formula  system  theory  remark  result
a 3-atom Ta cluster on bare monoclinic HfO2(-111)  lowest form found, unreacted with the surface  rev-vdW-DF2  the same calculation in r2SCAN+rVV10 missed its lab check  per-atom energy with the bulk metal as zero 2.63 eV; average energy per atom needed to remove all atoms of the cluster from the surface to vacuum as free atoms 5.63 eV
ferroelectric orthorhombic ZrO2  La_Zr, each chemical potential set to the energy per atom of the pure element  rev-vdW-DF2 with HSE06 band edges  not checked against measurements  formation energy ΔE_f with the Fermi level at the center of the bandgap 1.50 eV; defect charge state q (E_F at midgap) -1 e
low-density a-InGaZnO4 (ρ = 5.53 g/cm³)  Zn atom (bonded to 5 O; 3.90 Å from the defect) at an O vacancy holding one H (charge -1; as H on metal; the missing O was bonded to 1 Ga and 3 Zn; nearest metals Zn at 2.0 Å, Ga at 2.2 Å, Zn at 2.5 Å, Zn at 2.5 Å and Zn at 2.7 Å)  r2SCAN  such values missed their lab check; a learned potential made the glass; it may ionize in a larger cell; metals trap two of the electrons, and in HSE06 such forms are almost never as stable as charge +1  ⁶⁷Zn NMR quadrupolar coupling parameter C_Q -27.1 MHz; EFG asymmetry parameter η 0.70
HfF4(100) with a single HfF4 unit added  reaction Hf* + 4 F* + Sn(acac)2(g) → HfF3(acac)(g) + SnF(acac)(g) at the added Hf atom (originally bonded to 6 F), simulation cell with a 1.52 nm² cross-section parallel to the surface  RPBE//r²SCAN+rVV10  r2SCAN+rVV10 missed its lab check on which materials etch  ΔE_rxn per atom removed (overall reaction) -0.64 eV
amorphous Ga2O3  O atom (bonded to 4 Ga; to 3 Ga without the defect; 3.70 Å from the defect) at an O vacancy holding two H (charge +2; as one H on metal and a hydroxyl; the missing O was bonded to 3 Ga; nearest metals Ga at 1.8 Å, Ga at 1.9 Å, Ga at 2.2 Å, Ga at 2.8 Å and Ga at 2.9 Å)  r2SCAN  such values missed their lab check; a learned potential made the glass  ¹⁷O quadrupole coupling constant (C_Q) -3.14 MHz; EFG asymmetry parameter η 0.49
near-interfacial V_O defect with one S atom added, a-HfO2 on a-InGaZn4O7  0.6 Å into the a-InGaZn4O7 from interface 1  HISS  one site in one model; a metastable level in HSE06; includes a wider rearrangement of the stack; the same calculation in HSE06 missed its lab check  thermodynamic charge-state transition energy (+3/+2) measured from the valence band top of amorphous InGaZn4O7 1.47 eV
amorphous Si3N4 with 4.3 NH2 and 4.3 NH per nm²  etch step (*N)3Si(NH2) + HF(g) + HF(g) → (*N)2SiF(NH2) + *NH + HF(g) (HF breaking the Si-N back bond, with a second HF as the proton's relay), at a site where one Si atom starts bonded to N at 1.73, N at 1.73, N at 1.79, N at 1.79 Å, 1.16 nm² cell  r²SCAN+rVV10  its edge-sharing tetrahedra may be unusually reactive; one patch of a glass that a learned potential made; one site of one small amorphous model; the surface is metastable, as it has a lower form  ZPE(separated products) − ZPE(separated reactants) 0.13 eV
amorphous MoO3 with 4.1 × 10¹⁴ OH/cm² (model of Mo native oxide)  reaction O-H* + Hf(MeCp)2Me(OMe) → O-Hf(MeCp)2Me* + MeOH (Hf(MeCp)2Me(OMe) = methoxo(methyl)bis(methylcyclopentadienyl)hafnium), 1.46 nm² periodic slab, gas held at 10 Pa  transition-state theory on rev-vdW-DF2//r²SCAN+rVV10  this method missed its lab check on sticking probabilities; a lower, reacted state exists; an electron probably moves on adsorption; an upper limit; from a constrained structure, not a true saddle; one patch of a glass that a learned potential made; with estimated vibrations  log10 of the net turnover frequency in s⁻¹ at 150 °C, neglecting competing reactions 4.0; log10 of the net turnover frequency in s⁻¹ at 250 °C, neglecting competing reactions 3.0; log10 of the net turnover frequency in s⁻¹ at 350 °C, neglecting competing reactions 1.9; log10 of the net turnover frequency in s⁻¹ at 450 °C, neglecting competing reactions 1.1